Computed values

With hybrid DFT (HSE06), we obtain for trigonal Bi2GeSb2Te7 [No. 164] a theoretical Eg of 0.69 eV.
With optPBE-vdW, we obtain for trigonal HfFeS2 [No. 162] (remark: not the ground state) a theoretical Eg of 0.00 eV.